DFT results

formula, symmetry, system, theory, remark, magnetic moment [Bohr magnetons per atom]
Mn₂AsCl, P4mm, biaxially strained by -1.2% in the (001) plane, LDA, -, 0.00
Ba₂RuTaO₆, Fm3̄m, -, LDA, -, 0.09
Mn₃HgSTe₃, P3m1, -, LDA, -, 1.81
barium ferroniobate (Ba₂FeNbO₆), P4/mmm, "P4/mmm-ordered, unlike-pair fraction 33%", TPSS, -, 0.41
MnCd₂ZnO₄, P3m1, lattice parameters set to MgCd₂ZnO₄ values, PBE, -, 0.60
Fe₄B₃, C2/c, -, PBE, -, 0.96
Sr₂TiMoO₆, I4/m, biaxially strained by -1% in the (110) plane, HSE06, -, 0.20
Ti2MnOs, Fm-3m, at 1.5 GPa, revPBE, -, 0.11
Co2IrNiAs2, P-62m, +2% biaxial strain in the (0001) plane, PBE, -, 0.17
Eu₅Ru₃Al₂, I2₁3, -, PBE+U, -, 3.50
Mn₂BiBr, P3m1, -, LDA, -, 0.00
CuNiAlF6, P321, -, r²SCAN, -, 0.22
Mn₃Fe₉Co₄, Pmmm, uniaxial strain ∥ [001]: -0.75%, PBEsol, -, 2.05
Al₃V₂As₃, R32, -, PBEsol, -, 0.28
L11 NiCu, -, -, PBEsol, doubtful, 0.09
CaTiCd4Sb4, P2/m, -2.4% uniaxial strain along [010], PBEsol, -, 0.18